## clean monoclinic HfO₂(001) surface, Cl atom (bonded to Ta, and to Hf of the surface; Cl-Ta 2.40 Å, Cl-surface Hf 2.85 Å) of intact adsorbed TaCl5, adsorbed at an areal density of 0.95/nm²
r2SCAN+rVV10 results
remark: the surface is metastable, as it has a lower form; at best metastable, as a reacted form is lower
Δz above the uppermost heavy atom of the adsorbate-free surface: 1.5 Å